Computed values

With DFT-r2SCAN, we obtain for Sc4N3 [R-3m] a cell volume per atom of 13.4 Å^3/atom. Calculations on Ru2MnPa [R-3m] with DFT-r2SCAN yield a site magnetic moment (max.) of 4.08 μB, a saturation magnetization of 0.74 T, an abs(P(EF)) of 7 % and a ferromagnetic stabilization energy relative to the lowest competing magnetic order of 33 meV per magnetic atom. Calculations on Ba2TiO6Te [R3] with DFT-r2SCAN yield a crystallographic density Dx of 5.97 g cm⁻³, an energy above the convex hull of competing phases of 102 meV atom⁻¹ and a cohesive energy of 5.46 eV atom⁻¹. With r²SCAN+rVV10, we obtain for NbBaO3 [Cmcm] a bulk modulus B0 of 152 GPa. With DFT-r2SCAN, we obtain for Mg16Sb8N23F [P1] a crystallographic density Dx of 4.34 g cm⁻³, an energy above the convex hull of competing phases of 27 meV atom⁻¹ and a cohesive energy of 3.92 eV atom⁻¹. Calculations on GeSi2O6 [C2/c] with DFT-r2SCAN yield a self-trapping energy of the hole polaron of 0.74 eV, a depth of the in-gap state of the self-trapped hole of 2.21 eV and a depth of the self-trapped hole level on O of 2.21 eV. With HSE06 with spin-orbit coupling where it matters, over all directions, we obtain for tin(IV) sulfate (Sn(SO4)2) [Pa-3] (carriers: electrons) an effective mass of electrons of 0.38 m_0. With G0W0 with spin-orbit coupling, we obtain for InBi2TlLi8O12 [P2] a calculated VBM–CBM gap of 2.18 eV.